Computed values

ScZrRu₂(110) surface [No. 225], film thickness 9.0 Å
functional: r2SCAN-L
density of states N(E) averaged over approximately E_F ± 0.2 eV: 0.893 states/eV per atom

In₂Al₄As₃Sb₃ [No. 156], Sn atom occupying a Sb lattice site (site 3 of 3), on 1 of 12 sublattice sites
functional: DFT-HSE06
remark: doubtful
net magnetic moment of the simulation cell (spin only): 0.000 μB
largest atomic spin magnetic moment: 0.000 μB

RuPt₄Cu₂Al [No. 123], neutral Cu vacancy (next to 8 Pt and 4 Ru), pure-element reservoirs, 32-atom supercell
functional: SOGGA
remark: doubtful: it includes the strain energy of another functional's geometry
defect formation enthalpy ΔH_f: 1.8 eV

Th₂Fe₁₇H₃ [No. 166], Ta atom occupying a Th lattice site, on 1 of 4 sublattice sites
functional: DFT-PBEsol
remark: doubtful
length of lattice vector a: 8.280 Å
length of lattice vector c: 11.91 Å
mean dopant–neighbour distance over the 3 closest atoms: 2.252 Å
volume change per atom: -4.936 %

CoCu(11-20) surface [No. 166], film thickness 7.4 Å
functional: DFT-PBEsol
density of states N(E) averaged over approximately E_F ± 0.2 eV: 0.722 states/eV per atom
DOS spin polarization near E_F: -47.50 %
largest atomic spin magnetic moment: 1.840 μB

MgCd₂Zn₄Te₇ [No. 160], neutral O interstitial, pure-element reservoirs, 42-atom supercell
functional: optB88-vdW
remark: doubtful: it includes the strain energy of another functional's geometry
defect formation enthalpy ΔH_f: -0.7 eV

Sc₆Sb₂As₃Te [No. 12], neutral antisite Sc on the Sb sublattice, 36-site supercell
functional: DFT-r2SCAN
average nearest-neighbor outward relaxation at the defect site: 0.177 Å
displacement d_max of the most displaced host atom: 0.458 Å

RhPt₂Zn(11-20) surface [No. 166], film thickness 9.6 Å
functional: HISS
remark: doubtful
E_vac − E_F: 4.7 eV

Na₄MgSi₂Se₆ [No. 5], neutral Cu interstitial, pure-element reservoirs, 26-atom supercell
functional: DFT-r2SCAN
defect formation enthalpy ΔH_f: 2.5 eV

Ba₂Mg₄Sn₃Ge [No. 115], neutral Sn self-interstitial, 30-site supercell
functional: DFT-r2SCAN
displacement d_max of the most displaced host atom: 1.570 Å

BaPd₂Cu₃ [No. 191], neutral Cu vacancy, pure-element reservoirs, 36-atom supercell
functional: SG4
remark: doubtful: it includes the strain energy of another functional's geometry
defect formation enthalpy ΔH_f: 1.1 eV

AsSeCl, neutral As-on-Se antisite in a sheet, 36-atom cell
functional: DFT-PBEsol
geometric thickness (center to center of the outermost atoms): 3.211 Å
average nearest-neighbor outward relaxation at the defect site: -0.133 Å
displacement d_max of the most displaced host atom: 0.155 Å